Task: estimate the vdW-DF result for Cu$_{2}$Hf$_{2}$Pd (P4/mbm, No. 127) (remark: doubtful: it includes the strain energy of another functional's geometry).
Answer: formation energy -0.3 eV per atom

Q: What does DFT (LDA) give for Cd$_{5}$Sc$_{6}$Si (Cmmm, No. 65) (remark: doubtful: it includes the strain energy of another functional's geometry)?
A: The formation energy is -0.4 eV per atom.

Q: What does HSE06+D3(BJ) give for 1T-niobium ditelluride (remark: doubtful: it includes the strain energy of another functional's geometry)?
A: The formation energy is -0.5 eV per atom.

Task: estimate the DFT-PBEsol result for B$_{6}$Co$_{21}$Ga$_{2}$ (Fm-3m, No. 225).
Answer: formation energy -0.2 eV per atom

Q: What does DFT-r2SCAN give for SeSr$_{3}$Te$_{2}$ (Immm, No. 71)?
A: The formation energy is -2.1 eV per atom.

Q: What does DFT-HSE06 give for BaO$_{14}$Sr$_{5}$Ti$_{4}$ (Cmmm, No. 65)?
A: The formation energy is -3.2 eV per atom.

Q: What does MACE-MPA-0 (machine-learned potential) give for Ge$_{7}$SnTe$_{4}$ (Cm, No. 8) (remark: doubtful: it includes the strain energy of another functional's geometry)?
A: The formation energy is 0.0 eV per atom.

Q: What does DFT-r2SCAN give for In$_{3}$NP$_{2}$ (Imm2, No. 44)?
A: The formation energy is -0.2 eV per atom.

Q: What does DFT-PBEsol give for As$_{2}$Bi$_{2}$O$_{4}$Se$_{3}$ (Amm2, No. 38)?
A: The formation energy is -0.7 eV per atom.

Q: What does DFT-r2SCAN give for La$_{4}$S$_{5}$Te$_{3}$ (P2, No. 3)?
A: The formation energy is -1.9 eV per atom.

Q: What does r2SCAN+D4 give for Br$_{5}$InK$_{4}$ (I4/m, No. 87)?
A: The formation energy is -1.9 eV per atom.

Q: What does r2SCAN+SOC give for As$_{4}$BiLa$_{5}$ (I4/mmm, No. 139) (remark: doubtful: it includes the strain energy of another functional's geometry)?
A: The formation energy is -1.7 eV per atom.